Simulation summary

Task: estimate the harmonic transition-state theory on optB88-vdW//rev-vdW-DF2 result for the reaction tmeda* + O* → CH3N(CH3)CH2CHN(CH3)CH3* + OH* on Ni(111) (tmeda: tetramethylethylenediamine) (remark: the same calculation in rev-vdW-DF2 missed its lab check on barriers).
Answer: log10 of the forward reaction rate per site in s⁻¹ at unit coverages and 200 °C -1.3, log10 of the forward reaction rate per site in s⁻¹ at unit coverages and 300 °C 1.2, log10 of the forward reaction rate per site in s⁻¹ at unit coverages and 400 °C 2.9 and log10(k_rev/s⁻¹) at 300 °C, per site at unit coverages 1.1

Q: What does harmonic transition-state theory on optB88-vdW//rev-vdW-DF2 give for the reaction Ti(N(CH3)2)2(NH2)(Cp)* + H* → Ti(N(CH3)2)(NH2)(Cp)* + HN(CH3)2* on N/Ti-terminated TiN(100) (remark: the same calculation in rev-vdW-DF2 missed its lab check on barriers)?
A: The log10 of the forward reaction rate per site in s⁻¹ at unit coverages and 200 °C is 0.7, the log10 of the forward reaction rate per site in s⁻¹ at unit coverages and 300 °C is 2.9, the log10 of the forward reaction rate per site in s⁻¹ at unit coverages and 400 °C is 4.5 and the log10(k_rev/s⁻¹) at 300 °C, per site at unit coverages is -6.0.

Task: estimate the harmonic transition-state theory on r2SCAN+rVV10//rev-vdW-DF2 result for the elementary step OSiO* + * → SiO* + O* on Ru(10-15) (remark: the same calculation in rev-vdW-DF2 missed its lab check on barriers).
Answer: log10(k_f/s⁻¹) at 200 °C -0.9, log10(k_f/s⁻¹) at 300 °C 1.6, log10(k_f/s⁻¹) at 400 °C 3.3 and log10(k_rev/s⁻¹) at 300 °C, per site at unit coverages -1.0

Q: What does harmonic transition-state theory on r2SCAN+rVV10//rev-vdW-DF2 give for splitting of Al(CH3)Cl2* into AlCl2* + CH3* on the mixed aluminum/rhodium-terminated RhAl(110) surface (remark: the same calculation in rev-vdW-DF2 missed its lab check on barriers)?
A: The log10(k_f/s⁻¹) at 200 °C is 8.7, the log10(k_f/s⁻¹) at 300 °C is 9.2, the log10(k_f/s⁻¹) at 400 °C is 9.6, the log10(k_rev/s⁻¹) at 300 °C, per site at unit coverages is 9.8 and the log10 of the reactive sticking coefficient at 300 °C is 0.0.